With ωB97M-V/SMD//B3LYP-D4, we obtain for Si–O bond cleavage in SiF₃-OAs(OH)₂ (a cluster model of As-doped oxide) by aqueous HF (3 further explicit waters, etchant at 1 mol/L, associative path) (remark: this method missed its lab check; a structure keeps a stray imaginary mode) a ΔG for forming the fourth intermediate, an adduct, from the isolated reactants at 25 °C of 10.2 kJ/mol.
With LC-ωPBE-D3(BJ)/SMD//B3LYP-D4, we obtain for aqueous Si-N acid hydrolysis of Si(NH₂)₃-NHSi(NH₂)₃ (SiN cluster model) with H₃O⁺ (3 further explicit waters, etchant at 1 mol/L, associative path) (remark: this method missed its lab check) a ΔG for forming the fourth intermediate, an adduct, from the isolated reactants at 25 °C of -39.2 kJ/mol, a relative Gibbs energy of intermediate 5 (adduct, 25 °C, separated reactants = 0) of -72.7 kJ/mol, a Gibbs free energy of TS6 (Si-N bond cleavage) relative to the separated reactants at 25 °C of -37.4 kJ/mol and a Gibbs free energy change from the separated reactants to the product complex at 25 °C of -131.2 kJ/mol.
With r2SCAN-D4/SMD//B3LYP-D4, we obtain for aqueous-phase scission of the silicon–oxygen bond in SiF₃-OSiH₃ (a molecular model for SiO₂) by the H₂PO₄⁻ ion (3 further explicit waters, etchant at 1 mol/L, associative path) (remark: this method missed its lab check) a ΔG for forming the fourth intermediate, an adduct, from the isolated reactants at 25 °C of -7.1 kJ/mol, a relative Gibbs energy of transition state 5 (Si–O scission, 25 °C, separated reactants = 0) of 8.6 kJ/mol and a Gibbs free energy change from the separated reactants to the product complex at 25 °C of -7.4 kJ/mol.
Calculations on Si–N bond cleavage by H₃PO₄ together with H₃O⁺ in the silicon nitride cluster model Si(NH₂)₃-N(SiH₃)₂ in aqueous solution (3 further explicit waters, etchant at 1 mol/L, its parts already together, associative path) with ωB97M-V/SMD//B3LYP-D4 (remark: this method missed its lab check) yield a ΔG for forming the fourth intermediate, an adduct, from the isolated reactants at 25 °C of -142.3 kJ/mol, a relative Gibbs free energy of TS5 (3 H transfers, 25 °C, separated reactants = 0) of -83.9 kJ/mol, a relative Gibbs energy of intermediate 5 (adduct, 25 °C, separated reactants = 0) of -115.3 kJ/mol, a Gibbs free energy of TS6 (Si-N bond cleavage) relative to the separated reactants at 25 °C of -94.3 kJ/mol and a Gibbs free energy change from the separated reactants to the product complex at 25 °C of -117.3 kJ/mol.
With r2SCAN-D4/SMD//B3LYP-D4, we obtain for Si–O scission in SiO₂ by F⁻(aq) with NH₄⁺(aq) (cluster model: SiF₃-OSi(OH)₃) (3 further explicit waters, etchant at 1 mol/L, its parts already together, associative path) (remark: this method missed its lab check) a ΔG for forming the fourth intermediate, an adduct, from the isolated reactants at 25 °C of -10.6 kJ/mol, a relative Gibbs energy of transition state 5 (Si–O scission, 25 °C, separated reactants = 0) of -8.8 kJ/mol and a Gibbs free energy change from the separated reactants to the product complex at 25 °C of -35.0 kJ/mol.
Calculations on the HF-promoted aqueous-phase hydrolysis of the Si-O linkage in the Si(OSiH₃)F₂-OSiH₃ cluster representing SiO₂ (3 further explicit waters, etchant at 1 mol/L, associative path) with PBE0-D3(BJ)/SMD//B3LYP-D4 (remark: this method missed its lab check) yield a ΔG for forming the fourth intermediate, an adduct, from the isolated reactants at 25 °C of 59.8 kJ/mol, a relative Gibbs energy of TS4 (Si-O bond breaking, 25 °C, separated reactants set to zero) of 61.7 kJ/mol and a Gibbs free energy change from the separated reactants to the product complex at 25 °C of 35.2 kJ/mol.
With ωB97M-V/C-PCM//B3LYP-D4, we obtain for H₃PO₄-assisted hydrolysis of the Si–N bond in the silicon oxynitride cluster model Si(OSiH₃)(NH₂)₂-NHSiH₃ in aqueous solution (3 further explicit waters, etchant at 1 mol/L, associative path) (remark: this method missed its lab check) a ΔG for forming the fourth intermediate, an adduct, from the isolated reactants at 25 °C of -38.7 kJ/mol, a relative Gibbs energy of transition state 5 (Si–O scission, 25 °C, separated reactants = 0) of -14.6 kJ/mol, a relative Gibbs energy of intermediate 5 (adduct, 25 °C, separated reactants = 0) of -32.5 kJ/mol, a Gibbs energy of the sixth transition state relative to the separated reactants (2 H transfers, 25 °C) of 18.0 kJ/mol, a relative free energy ΔG of the adduct intermediate Int6 at 25 °C with the separated reactants taken as zero of 11.5 kJ/mol and a Gibbs energy of the seventh transition state relative to the separated reactants (H transfer, 25 °C) of 14.7 kJ/mol.
With r2SCAN-D4/SMD//B3LYP-D4, we obtain for the aqueous cleavage of the Ge-O bond of Ge(OH)2F-OSiH3 (a cluster model of SiGe's oxide) by HF (3 further explicit waters, etchant at 1 mol/L, associative path) (remark: this method missed its lab check) a ΔG for forming the fourth intermediate, an adduct, from the isolated reactants at 25 °C of 16.1 kJ/mol, a relative Gibbs energy of transition state 5 (Ge–O scission, 25 °C, separated reactants = 0) of 22.8 kJ/mol and a Gibbs free energy change from the separated reactants to the product complex at 25 °C of -0.9 kJ/mol.
Calculations on aqueous-phase scission of the silicon–tin bond in SiF₃-SnH₃ (a molecular model for SiGeSn) by the OH⁻ ion (3 further explicit waters, etchant at 1 mol/L, associative path) with PBE0-D3(BJ)/SMD//B3LYP-D4 (remark: this method missed its lab check) yield a Gibbs energy of the fourth intermediate relative to the separated reactants (with the bond broken and a new group on the center, 25 °C) of -63.4 kJ/mol, a G(TS5) − G(separated reactants) for H transfer at 25 °C of -56.9 kJ/mol and a Gibbs free energy change from the separated reactants to the product complex at 25 °C of -141.4 kJ/mol.
With LC-ωPBE-D3(BJ)/SMD//B3LYP-D4, we obtain for Si–N bond cleavage in the silicon nitride cluster model SiF₃-NHSiH₃ by F⁻ with NH₄⁺ in aqueous solution (3 further explicit waters, etchant at 1 mol/L, its parts already together, associative path) (remark: this method missed its lab check) a ΔG for forming the fourth intermediate, an adduct, from the isolated reactants at 25 °C of -54.1 kJ/mol, a relative Gibbs energy of transition state 5 (Si–N scission, 25 °C, separated reactants = 0) of -30.3 kJ/mol and a Gibbs free energy change from the separated reactants to the product complex at 25 °C of -49.8 kJ/mol.
With LC-ωPBE-D3(BJ)/SMD//B3LYP-D4, we obtain for the aqueous cleavage of the Si-N bond of Si(NH2)F2-NH2 (a cluster model of silicon nitride) by H3PO4 (3 further explicit waters, etchant at 1 mol/L, associative path) (remark: this method missed its lab check) a ΔG for forming the fourth intermediate, an adduct, from the isolated reactants at 25 °C of -57.9 kJ/mol, a free energy of the fourth transition state (forming the Si–O bond) with respect to the isolated reactants at 25 °C of -38.7 kJ/mol, a relative Gibbs energy of intermediate 5 (adduct, 25 °C, separated reactants = 0) of -85.0 kJ/mol, a relative free energy ΔG of the adduct intermediate Int6 at 25 °C with the separated reactants taken as zero of -99.2 kJ/mol, a Gibbs free energy of TS6 (Si-N bond cleavage) relative to the separated reactants at 25 °C of -37.9 kJ/mol and a Gibbs free energy change from the separated reactants to the product complex at 25 °C of -104.7 kJ/mol.
With PBE0-D3(BJ)/SMD//B3LYP-D4, we obtain for the aqueous cleavage of the Sn-O bond of Sn(CH3)(OH)2-OSn(OH)2CH3 (a cluster model of a tin-oxo resist) by two HF (3 further explicit waters, etchant at 1 mol/L, its parts already together, a path on which the metal first binds the new group) (remark: this method missed its lab check; includes the metal's uptake of water; the metal may hold too few waters; forms with a further bridge, which can be much lower, were left out) a Gibbs energy of the fourth intermediate relative to the separated reactants (with the bond whole and a new group other than water on the metal, 25 °C) of -52.2 kJ/mol, a relative Gibbs energy of transition state 5 (Sn–O scission, 25 °C, separated reactants = 0) of -27.7 kJ/mol and a Gibbs free energy change from the separated reactants to the product complex at 25 °C of -45.1 kJ/mol.
With ωB97M-V/SMD//B3LYP-D4, we obtain for the reaction in which H₂O₂ in water oxidizes the germanium–silicon bond of the SiGe model cluster GeH(OH)₂-SiH₃ (3 further explicit waters, etchant at 1 mol/L, multistep oxidation) (remark: this method missed its lab check) a Gibbs energy of the fourth intermediate relative to the separated reactants (with the bond broken and nothing in its place, 25 °C) of 15.0 kJ/mol, a Gibbs energy of the fifth transition state relative to the separated reactants (Ge-O forms, O-O breaks and 3 H transfers, 25 °C) of 77.3 kJ/mol and a Gibbs free energy change from the separated reactants to the product complex at 25 °C of -437.7 kJ/mol.
With ωB97M-V/SMD//B3LYP-D4, we obtain for the aqueous cleavage of the Si-N bond of Si(NH2)2F-NHSiH3 (a cluster model of silicon nitride) by water (4 further explicit waters, in pure water, associative path) (remark: this method missed its lab check) a ΔG for forming the fourth intermediate, an adduct, from the isolated reactants at 25 °C of 30.9 kJ/mol, a relative Gibbs energy of intermediate 5 (adduct, 25 °C, separated reactants = 0) of 12.8 kJ/mol, a Gibbs free energy of TS6 (Si-N bond cleavage) relative to the separated reactants at 25 °C of 22.3 kJ/mol and a Gibbs free energy change from the separated reactants to the product complex at 25 °C of -66.2 kJ/mol.
With ωB97M-V/C-PCM//B3LYP-D4, we obtain for Si nitride Si-N scission by H₂SO₄ (Si(NH₂)₂F-NHSiH₃ cluster, aqueous phase) (3 further explicit waters, etchant at 1 mol/L, its parts already together, associative path) (remark: this method missed its lab check) a ΔG for forming the fourth intermediate, an adduct, from the isolated reactants at 25 °C of -71.2 kJ/mol, a relative Gibbs energy of intermediate 5 (adduct, 25 °C, separated reactants = 0) of -94.3 kJ/mol, a Gibbs energy of the sixth transition state relative to the separated reactants (3 H transfers, 25 °C) of -47.0 kJ/mol, a relative free energy ΔG of the adduct intermediate Int6 at 25 °C with the separated reactants taken as zero of -127.9 kJ/mol, a Gibbs energy of the seventh transition state relative to the separated reactants (Si-N breaks, 25 °C) of -92.2 kJ/mol and a Gibbs free energy change from the separated reactants to the product complex at 25 °C of -113.9 kJ/mol.